Simulation summary

Compound; Symmetry; Method; Result
Au1 C2 Ga1 Nb4; P-6m2, hexagonal; DFT (r2SCAN); "width of the hyperbolic frequency range 0.14 eV; ⟨ε_2^inter⟩ (800–2500 nm) 40"
Ce2 Cl5 F2; Cmmm, orthorhombic; r²SCAN+U; "V_zz at the F nucleus 4.32 ×10²¹ V/m²; EFG asymmetry (F) 0.03"
In2 La2 Pd1 Pt3; P3m1, trigonal; DFT (r2SCAN); "absorption cross section per unit volume of a small sphere in water from 400 to 700 nm 22 μm²/μm³; absorption cross section per unit volume of a small sphere in water from 700 to 1350 nm 5.8 μm²/μm³"
CoFeSbO6; P-31c; r²SCAN+U; "magnitude of the O quadrupole coupling constant 7.25 MHz; highest-frequency O NQR line 2.16 MHz"
At6 Li1 Rb2 Y1; Fm-3m, cubic; r²SCAN+rVV10; "electron DOS effective mass 4.8 m_0; effective density of states at the conduction band edge at room temperature 2.6e+20 per cm³; energy of the next conduction band above the lowest one 0.00 eV; effective mass of a hole (m*_h) 0.98 m_0; m*_DOS,h 4.1 m_0; effective density of states at the valence band edge at room temperature 2.1e+20 per cm³"
Al4 Ga1 Mo1; Cmc21, orthorhombic; DFT (r2SCAN); "plasma frequency 3.64 eV; √⟨v_F²⟩ 5.32 ×10⁵ m/s; ρ·λ 20.6 ×10⁻¹⁶ Ω m²; smallest principal plasma frequency 3.32 eV; largest principal value of ω_p 4.10 eV; figure of merit ρλ along the optimal transport axis 16.4 ×10⁻¹⁶ Ω m²"
Bi1 O6 Sr2 Ta1; C2/m, monoclinic; r²SCAN shifted to the HSE06 gap with spin–orbit coupling; "static refractive index n(0) 2.21; ε_∞ 4.90; optical constant n at 589 nm 2.32; long-wavelength birefringence 0.041; birefringence Δn at 589 nm 0.040; Abbe coefficient 13"
CsNa2Cl3·2H2O; C2/c, monoclinic; DFT (r2SCAN); "Cl 3p orbital occupancy per atom 5.7; band center ε_3p − E_VBM of occupied Cl states -0.64 eV"